orthorhombic Ta5Au in Cmmm by PET-MAD-S 1.6 (machine-learned potential) (remark: without LO-TO splitting) -> highest Γ-point phonon frequency 163 cm^-1
orthorhombic Mg2RhIn3 in Pmma, neutral vacancy on the In sublattice (8-fold site), 24 atoms/cell by rev-vdW-DF2 -> DOS near EF (about ±0.4 eV) 0.431 states/eV per atom
trigonal MoZnInF6 in P312 by PBEsol -> elastic Debye temperature θD 211.9 K
trigonal K2PtC6N6 in P-31m, B-on-C substitution, 1 of 18 replaced by HSE06 -> calculated width of the largest electronic gap close to EF 3.806 eV, calculated E_LUMO − E_HOMO 2.722 eV, net spin magnetization integrated over the cell 1 μB, maximum local spin moment 0.519 μB
trigonal VSnS2Se2 in P-3m1, Ga-on-vanadium substitution, 1 of 4 replaced by rVV10 -> substitutional energy 1.23 eV
Cu4ZnCdGe2Se8 in Amm2 by r2SCAN -> E_form -0.42 eV atom⁻¹
orthorhombic YWN3 (010) in Pmc21, slab thickness = 11.8 Å by TASK -> IP 4.93 eV
Ti4IrAu in P4/mmm, (110) surface, 6.4 Å film by HSEsol -> work function Φ 4.06 eV
Na4OI2 in I4/mmm, (100) surface, 9.3 Å film by r2SCAN -> electron affinity 1.87 eV
Ta3O7F in Cmmm by optB88-vdW -> calculated width of the largest electronic gap close to EF 2.323 eV, calculated E_LUMO − E_HOMO 2.323 eV
hexagonal Sc3Ga4Ge2 (10-10) in P-62m, slab thickness = 5.9 Å by PET-MAD-S 1.6 (machine-learned potential) -> surface energy γ 0.96 J/m²
rhombohedral CsBiSTe (11-20) in R3m, slab thickness = 10.9 Å by HSE06 -> calculated band-gap energy 1.97 eV
hexagonal La6RhSn2 (10-10) in P-62m, slab thickness = 14.7 Å by BLYP -> DOS near EF (about ±0.2 eV) 1.151 states/eV per atom
ZrCo3Si2 in P6/mmm, Ga substituting for Si, 1 in 12 by PET-OMAD-S (machine-learned potential) -> substitutional energy 1.26 eV
rhombohedral KRb3CdP2 in R3m by r2SCAN -> isotropic shear modulus μ (Hill approximation) 7.37 GPa, E_Hill 19.16 GPa, E_mix (ref. Rb4CdP2 and K4CdP2, both R-3m) 6.249 meV per atom, Hill-averaged Poisson ratio 0.300, aggregate compressional wave velocity VP 3.025 km/s, shear sound speed (polycrystalline) 1.616 km/s
monoclinic MnFe2Pt2Ni5 in C2/m, neutral antisite Pt on the Ni sublattice (next to 4 Fe, 3 Mn, 4 Ni and 1 Pt), 30 atoms/cell by HSE06 -> DOS near EF (about ±0.4 eV) 0.284 states/eV per atom, near-EF spin polarization -33.25 %, net spin magnetization integrated over the cell 45.86 μB, maximum local spin moment 3.934 μB
cubic ScCoCuIn in F-43m, neutral antisite Co on the Sc sublattice, relative to the pure elements, supercell of 32 atoms by MACE-MPA-0 (machine-learned potential) -> ΔEf 1.67 eV
monoclinic VSn2PtSe8 in P2/m, Cl-on-Se substitution (next to 1 Pt and 2 Sn), 1 of 16 replaced by PBEsol+DMFT -> largest screened d-shell local moment in the paramagnetic phase 1.891 μB, largest equal-time local magnetic moment of any d shell 2.345 μB
PuWC2 in Pnma, neutral Pu vacancy, 32-atom cell by PBEsol -> average displacement of first-nearest-neighbor atoms away from the defect site 0.051 Å, largest displacement magnitude among host-lattice atoms 0.075 Å
In3AlN3P in P3m1 by PBEsol -> DOS near EF (about ±0.2 eV) 0.114 states/eV per atom
monoclinic RhCo4Pt3 (010) in C2/m, slab thickness = 4.0 Å by r2SCAN -> calculated band-gap energy 0.00 eV
CdHg6Te7 in P1, neutral Hg vacancy (site 2 of 6), 28-atom cell by PBEsol -> average displacement of first-nearest-neighbor atoms away from the defect site -0.306 Å, largest displacement magnitude among host-lattice atoms 0.350 Å
rhombohedral BaAu6Si8 in R-3, neutral vacancy on the Au sublattice, relative to the pure elements, supercell of 30 atoms by r2SCAN -> ΔEf 1.13 eV
orthorhombic Hf2O in Pnnm, N-on-O substitution, 1 of 8 replaced by r2SCAN+D3(BJ) -> DOS near EF (about ±0.4 eV) 0.350 states/eV per atom